Computed values

According to r²SCAN+rVV10, LiI (Fm-3m) has an ω_max(Γ) with LO-TO splitting of 289 cm⁻¹ and a zone-center LO phonon frequency of 289 cm⁻¹.